Simulation summary

| compound | symmetry | system | method | remark | result |
|---|---|---|---|---|---|
| CoAl | No. 221 | free-standing (110) nanofilm (thickness 1.2 nm), 6-atomic-layer slab, ordered N adsorption on the top side at a coverage of 8.9 × 10¹⁴ atoms/cm² | GGA-PBEsol | the adsorbed layer is unstable against desorbing as molecules | density of states at the Fermi level (per atom of the conductor) 0.457 states/(eV atom) |
| VZn3 | Pm-3m | - | rev-vdW-DF2 | not checked against measurements | harmonic enthalpy of formation at 298 K -0.052 eV/atom |
| gas-phase reaction AlMe2(OEt) → AlHMe2 + MeCHO | - | - | transition-state theory on r²SCAN-D4//PBE0-D3(BJ) | not checked against measurements; the saddle lies below the separated products | log10 of the high-pressure rate constant in s⁻¹ (200 °C) -4.4; log10 of the high-pressure rate constant in s⁻¹ (300 °C) -0.5; log10 of the high-pressure rate constant in s⁻¹ (400 °C) 1.5 |
| GeSi3 | P-4m2 | Cd on Si's site, an ordered alloy, on the 2g site with 2 Si + 2 Ge neighbours at a mean 2.38 Å | HSE | a further charge may be stable; this method missed its lab check | highest stable charge 0.00 e |